{"compound": "an adlayer of CH3O on Ir(111)", "system": "1.03 nm² cell", "method": "RPBE//rev-vdW-DF2", "mean energy of formation per adspecies at a surface density of 1.0 nm⁻², relative to CH4(g), H2O(g) and H2(g) [eV]": 1.99, "mean energy of formation per adspecies at a surface density of 2.9 nm⁻², relative to CH4(g), H2O(g) and H2(g) [eV]": 1.93, "mean energy of formation per adspecies at a surface density of 4.8 nm⁻², relative to CH4(g), H2O(g) and H2(g) [eV]": 1.97, "mean energy of formation per adspecies at a surface density of 5.8 nm⁻², relative to CH4(g), H2O(g) and H2(g) [eV]": 1.99, "mean energy of formation per adspecies at a surface density of 6.8 nm⁻², relative to CH4(g), H2O(g) and H2(g) [eV]": 2.01, "mean energy of formation per adspecies at a surface density of 7.8 nm⁻², relative to CH4(g), H2O(g) and H2(g) [eV]": 2.11}
{"compound": "gaseous Mo(CO)5(PF3)", "system": "name: pentacarbonyl(trifluorophosphine)molybdenum", "method": "binary-encounter-Bethe (BEB) theory on Hartree-Fock orbitals with an ωB97M-V threshold", "remark": "not checked against measurements; its ionization threshold is unsure; Hartree-Fock's electronic state may differ from DFT's", "10 eV total electron ionisation (EI) cross-section [Å²]": 0.434, "12 eV total electron ionisation (EI) cross-section [Å²]": 1.29, "15 eV total electron ionisation (EI) cross-section [Å²]": 2.45, "20 eV total electron ionisation (EI) cross-section [Å²]": 4.96, "30 eV total electron ionisation (EI) cross-section [Å²]": 11.6, "50 eV total electron ionisation (EI) cross-section [Å²]": 18.5}
{"compound": "stack of α-In2Se3-type In2S3 (fourfold side up), α-In2Se3-type In2S3 (fourfold side down) and α-In2Se3-type In2S3 (fourfold side down) (bottom to top) in AcBbA BcCaB CaAbC stacking", "system": "stacking listed bottom to top, anions in uppercase", "method": "rev-vdW-DF2 with spin-orbit coupling", "remark": "not checked against measurements; rough, as the gap is nearly or fully closed", "vacuum-aligned VBM (top-side vacuum, at fractional distance 0.29 from Γ to M) [eV]": -7.187, "layer-projected weight of the valence band maximum (VBM) on layer 1 from the bottom [%]": 0.00, "layer-projected weight of the valence band maximum (VBM) on layer 2 from the bottom [%]": 0.00, "layer-projected weight of the valence band maximum (VBM) on layer 3 from the bottom [%]": 100, "conduction band edge position E_c relative to the upper vacuum level, at 0.08 of the way from the zone center to M [eV]": -7.218, "wavefunction weight on layer 1 from the bottom at the conduction band edge E_c [%]": 5}
{"compound": "reaction RhCp(CO)2* → Rh(CO)2* + (Cp)* on Si-terminated MnP-type RhSi(011) (axes b < a < c)", "method": "rev-vdW-DF2", "remark": "the saddle is mainly another motion than the bond's breaking", "r(Rh···C) of the scissile bond in the transition structure [Å]": 2.15, "absolute value of the transition-state imaginary frequency, frozen slab [cm⁻¹]": 53, "total net Bader charge of the adsorbed species in the TS geometry [e]": -1.17, "ZPE correction to E_a,fwd [eV]": -0.04}
{"compound": "single I_Si defect 1.5 Å beneath the Si-terminated CoSi2(111) surface", "method": "BEEF-vdW on rescaled rev-vdW-DF2 geometries", "remark": "the same calculation in rev-vdW-DF2 missed its lab check on pure metals; the thin clean slab is slightly more stable with its upper planes slid; metastable, as the impurity lies over 1 eV lower away from the site", "substitution energy of I for Si (I referenced to gas-phase HI minus ½ H2, Si to solid Si) [eV]": 3.55, "segregation energy E_seg with respect to the same type of site at a depth of 6.1 Å (negative if this site is favoured) [eV]": -0.07}
{"compound": "O-precovered W(110) (θ = 0.5 ML, threefold hollows, 2×1 structure)", "system": "reaction BuSH → SBu* + H* (by S-H scission, on the surface's metal atoms; BuSH = butanethiol), in-plane cell area 1.13 nm²", "method": "optB88-vdW//r²SCAN+rVV10", "remark": "r2SCAN+rVV10 missed its lab check on barriers", "activation energy from the adsorbed state [eV]": 0.41, "transition-state level, with the zero of energy at the separated reactants [eV]": -0.92}
{"compound": "CH3CNHCH3 adsorbed on Ni/Si-terminated NiSi(111)", "method": "r²SCAN+rVV10//rev-vdW-DF2", "remark": "the same calculation in rev-vdW-DF2 missed its lab check", "E_form (ref. CH4(g), NH3(g), H2(g)) [eV]": 1.75}
{"compound": "β-Si3N4(0001) with 6.0 NH2 and 6.0 NH per nm²", "system": "band of the symmetric N-H stretch of weakly hydrogen-bonded NH2 bonded to Si (2 modes per cell) at the reacting site after the step N-H* + Hf(MeCp)2Me(OMe) → N-Hf(MeCp)2(OMe)* + CH4, 1.5 nm² cell", "method": "PBEsol", "remark": "not checked against measurements; the product may have lower forms", "IR intensity per cell with the field normal to the surface [km/mol]": 3.4}
{"compound": "quartz (silica)", "space_group": "P3221", "system": "complex formed by boron substituting for silicon and an oxygen monovacancy (B_Si–V_O), total spin moment of 0 μB in the +1 charge state and 1 μB in the 0 charge state, with a metastable structure in the 0 charge state", "method": "r²SCAN", "remark": "one vibration describes it poorly; from an extrapolated curve; such barriers missed their lab check, and real ones can be far lower", "E_b,n (classical, CC diagram, q = +1 before capture) [eV]": 0.17, "activation barrier for capture of an electron at charge +1, Marcus model [eV]": 0.05, "Marcus barrier for hole capture in charge state 0 [eV]": 0.10}
{"compound": "a-HfO2 with an OH site density of 6.7 sites/nm²", "system": "reaction [C5H13O2Si]* + Ru(tmm)(CO)3 → [C5H13O2Si]Ru(tmm)(CO)2* + CO (Ru(tmm)(CO)3 = tricarbonyl(trimethylenemethane)ruthenium) at a full inhibitor layer of trimethoxy(propyl)silane (bound by Si(nPr)(OMe)3 + H* → SiC5H13O2* + CH4O; 2.5 per nm²), 1.19 nm² supercell, gas pressure 10 Pa", "method": "transition-state theory on ωB97M-V//r²SCAN+rVV10", "remark": "not checked against measurements; one patch of a glass that a learned potential made; with estimated vibrations", "Arrhenius activation energy referenced to the adsorbed state at 250 °C [eV]": 1.65, "log10 of the first-order rate constant for reaction of the adsorbed species, in s⁻¹, at 250 °C": -2.7, "log10 of the backward rate constant (s⁻¹) at 250 °C": 10.0, "log10 of the reaction probability per surface collision at 250 °C": -15.7}
{"compound": "bare (0001)-oriented cobalt surface", "system": "surface Co atom (bonded to 9 Co, and to N and F of the adsorbate; 0.3 Å above the adsorbate-free surface's top heavy atom) beside reacted NF3 (split into N (on Co) and 3 × F (on Co)), adsorption density 1.19 nm⁻²", "method": "r²SCAN ΔSCF on r²SCAN+rVV10 geometries", "remark": "its lab check passed, but had no case like this; other products may be lower; about the mean of a spin-split line", "Co 2p3/2 relative binding energy (substrate line set to zero) [eV]": -0.03, "initial-state component of the Co 2p3/2 binding energy shift with respect to the substrate line [eV]": 0.10, "Co 2p3/2 final-state shift vs. the substrate line [eV]": -0.13}
{"compound": "aqueous reaction of OH⁻ with [B(OH)3-OSiH3]⁻ (a cluster representing borosilicate glass) that breaks the B–O bond", "system": "dissociative mechanism, 3 additional explicit waters, etchant concentration 1 mol/L", "method": "ωB97M-V/SMD//B3LYP-D4", "remark": "this method missed its lab check; the change with temperature is unreliable; continuum solvation is poor at so high a charge", "Gibbs energy of activation at 80 °C taken as the largest increase from the reactants or any preceding minimum [kJ/mol]": 69.4, "log10 k (Eyring, per bond, k in s⁻¹, 80 °C, 1 M etchant)": 2.6}
{"compound": "aqueous [FeCl4]²⁻", "system": "tetrahedral, quintet", "method": "B3LYP-D4/C-PCM with no outer waters", "vibrational ZPE [kJ/mol]": 8.7, "harmonic frequency ω of the symmetric stretching vibration of the bonds around Fe [cm⁻¹]": 247, "coordination number of iron": 4}
{"compound": "diamond cubic Si", "space_group": "Fd-3m", "system": "interstitial Nb, in its lowest form at each charge", "method": "HSE06", "remark": "a charge isn't stable at this strain", "formation energy shift for q = -1 at E_F = E_V under +2% in-plane biaxial strain on (001), energetically preferred orientation [meV]": -233}
{"compound": "Ru(0001) with no preadsorbed species", "system": "band of the symmetric Si-C stretch of CH3 bonded to Ru and Si (mixed with the skeletal bend at Ru bonded to C, 9 Ru and Si; one mode per cell) at the reacting site before the step Cl* + SiMe3* → SiMe3Cl (earlier: SiMe3Cl dissociates at its bond to Cl), 1.0 nm² per periodic cell", "method": "rev-vdW-DF2", "mean internuclear distance r of the bonds taking part in the stretch [Å]": 1.933}
{"compound": "Si–O bond scission by HF in water for the SiH2(OSiH3)–OSiH3 cluster model of hydrogen silsesquioxane (HSQ)", "system": "extra explicit waters: 3, etchant: 1 M, mechanism: associative", "method": "ωB97M-V/C-PCM//B3LYP-D4", "remark": "this method missed its lab check", "Gibbs energy of activation at 25 °C taken as the largest increase from the reactants or any preceding minimum [kJ/mol]": 63.1, "log10 k (Eyring, per bond, k in s⁻¹, 25 °C, 1 M etchant)": 1.7}
{"compound": "Al", "space_group": "Fm-3m", "system": "Hf on Al's site at the coherent twin boundary on (111)", "method": "r²SCAN (VASP)", "remark": "not checked against measurements; the reference site may not be converged", "segregation energy at the site closest to the fault plane (negative = bound) [eV]": -0.039}
{"compound": "gas-phase dissociative ionization e⁻ + RuMeCl → RuMe⁺ + Cl + 2 e⁻", "method": "CCSD(T)//ωB97X-D3(BJ)", "remark": "not checked against measurements; a ground state's spin is unsure", "thermodynamic threshold energy at 0 K [eV]": 11.17}
{"compound": "TiO2 (anatase, 8 f.u. cell, 2 Hf in place of Ti)", "system": "one SQS supercell relaxed to zero stress, C2/m symmetry", "method": "r²SCAN+rVV10", "remark": "not checked against measurements; functionals give different space groups", "Hf-site ECoN": 6, "maximum deviation of hafnium from its ideal crystallographic position [Å]": 0.06, "maximum deviation of oxygen from its ideal crystallographic position [Å]": 0.14}
{"compound": "bond-breaking step MoO2Cl2* → MoO2Cl* + Cl* on oxygen-precovered molybdenum (110), 10.7 O nm⁻²", "system": "slab cell with a surface area of 1.12 nm²", "method": "harmonic transition-state theory on RPBE//rev-vdW-DF2", "remark": "the layer rearranges into a higher form than its reference, and a lower one may exist; an adsorbed state may be short-lived; it may split as it lands; the layer has a lower arrangement that the search missed; the barrier may be far too high, as the path may not begin at the reactant's lowest pose; no saddle was found on the path; may be too fast, as any rise to the separated fragments isn't counted", "log10(k_f/s⁻¹) at 200 °C": 0.6, "log10(k_f/s⁻¹) at 300 °C": 2.8, "log10(k_f/s⁻¹) at 400 °C": 4.3}
{"compound": "LaF3 (bulk)", "space_group": "P-3c1", "system": "etch reaction LaF3(s) + iPrOH(g) → LaF2(OiPr)(g) + HF(g)", "method": "RPBE//r²SCAN+rVV10", "remark": "only r2SCAN+rVV10 has a lab check's verdict", "net reaction energy per atom removed [eV]": 3.05}
{"compound": "MoZn6", "space_group": "Fm-3m", "method": "RPBE//rev-vdW-DF2", "remark": "not checked against measurements", "formation enthalpy at 298 K including harmonic vibrational contributions [eV/atom]": -0.034}
{"compound": "Si–N hydrolysis (cluster: Si(NH2)3-NHBH2, model for: SiBN, reagent and solvent: water)", "system": "model with 3 extra explicit waters, reacting associatively in pure water", "method": "LC-ωPBE-D3(BJ)/SMD//B3LYP-D4", "remark": "this method missed its lab check; the change with temperature is unreliable; probably overstates the barrier, as another protonated group would leave first; ωB97M-V's Si-N barriers are far below those from measured etch rates", "per-bond log10 TST rate (rate in s⁻¹) in water alone at T = 80 °C": -2.7, "per-bond log10 TST rate (rate in s⁻¹) in water alone at T = 160 °C": -0.1}
{"compound": "a-SiCN:H (39 at.% H, Si36N22C28H54)", "system": "reaction Si-C + H2 → Si-H + H-C of one molecule with one Si-C bond, at one 1.89 Å bond picked as typical, with the attacked Si bonded to 1 N and 3 C, and the leaving C to 4 Si at angles of 89°, 104° and 132° to the bond, at the transition state", "method": "r²SCAN+rVV10", "remark": "the glass is a bond-switching model", "magnitude of the imaginary frequency with all other glass atoms fixed [cm⁻¹]": 1131, "Si···C separation of the attacked centre and the leaving atom [Å]": 2.45, "distance between the attacked Si and the attacking H of the molecule [Å]": 1.81, "H(attacking)–H(transferred) distance [Å]": 0.98, "C(leaving)–H(transferred) distance [Å]": 1.41}
{"compound": "a-InGaZnO (In:Ga:Zn = 5:1:6)", "system": "O atom (bonded to 1 In and 3 Zn; 3.10 Å from the defect) at an O vacancy holding two H (charge +2; as one H on metal and a hydroxyl; the missing O was bonded to 2 In and 1 Ga; nearest metals Ga at 1.7 Å, In at 2.1 Å, Zn at 3.2 Å, In at 3.3 Å and Zn at 3.4 Å)", "method": "HSE06 on r²SCAN geometries", "remark": "such values missed their lab check; a learned potential made the glass", "¹⁷O C_Q [MHz]": 3.98}
{"compound": "V_O defect in the interface region of GeO2 on Ge(001)", "system": "0.6 Å into the amorphous GeO2 from interface 1, total charge 0, reaction: Ge-Ge + H2O → Ge-OH + H-Ge", "method": "r²SCAN + harmonic transition-state theory", "remark": "one path at one site in one model; an end point may not be fully relaxed; may include a change elsewhere in the stack; the path dips below its start; only H's modes are counted, with one too many at the saddle; no tunnelling; not checked against measurements", "forward-rate isotope ratio, H over D, at T = 125 °C": 1.2, "forward-rate isotope ratio, H over D, at T = 400 °C": 1.1}
{"compound": "amorphous InGaZnO4 (cooled at 270 K/ps)", "system": "In atom (neighbours O at 2.13, 2.15, 2.16, 2.18, 2.19 and 2.50 Å; nearest metal Zn at 2.98 Å; 4.76 Å from the defect) at an O vacancy (charge +1; the missing O was bonded to 1 In and 2 Zn; nearest metals Zn at 1.7 Å, In at 1.9 Å, Zn at 2.3 Å, In at 3.3 Å and Zn at 3.3 Å)", "method": "HSE06 on r²SCAN geometries", "remark": "a learned potential made the glass; it may ionize in a larger cell; this form is never the stable one in HSE06", "l = 0 component of the spin population in the atom's PAW augmentation sphere [electrons]": 0.004, "atomic p spin population (PAW sphere) [electrons]": 0.002, "on-site d spin population (PAW sphere) [electrons]": 0.001}
{"compound": "amorphous In-Ga-Zn oxide (In:Ga:Zn = 2:1:2)", "system": "O atom (bonded to 1 In and 2 Zn at 1.86 to 2.13 Å), defect-free, quenched sample 4", "method": "r²SCAN", "remark": "such values missed their lab check; a learned potential made the glass", "¹⁷O C_Q [MHz]": -3.37, "EFG asymmetry parameter η": 0.82}
{"compound": "(31-41) twin boundary in Mg-type Re", "method": "r²SCAN", "remark": "not checked against measurements", "ideal work of separation referenced to relaxed pristine surfaces [J/m²]": 5.35, "ideal work of cleavage of the bulk crystal on the GB planes [J/m²]": 6.90}
{"compound": "MoO2Br2 + NH3 → MoO(NH2)(OH)Br2 (addition, gas phase)", "method": "ωB97M-V//ωB97X-D3(BJ)", "Eckart tunneling correction factor for the highest transition state at 100 °C": 2.9, "Eckart tunneling correction factor for the highest transition state at 200 °C": 1.8, "Eckart tunneling correction factor for the highest transition state at 300 °C": 1.5, "Eckart tunneling correction factor for the highest transition state at 400 °C": 1.3}
{"compound": "dissociative electron capture by gaseous WF(OH) to give W(OH) + F⁻", "method": "r²SCAN-D4//ωB97X-D3(BJ)", "remark": "not checked against measurements; a ground state's spin is unsure", "thermodynamic threshold energy at 0 K [eV]": 3.06}
{"compound": "interstitial hydrogen in amorphous indium gallium zinc oxide (In:Ga:Zn = 1:3:2)", "system": "site average, E_F at the conduction-band edge, referenced to ½H2", "method": "r²SCAN", "remark": "a learned potential made the glass; not checked against measurements; some of its traps are shallow in r2SCAN, and may ionise in a larger cell", "defect formation energy, q = -1 [eV]": 0.69}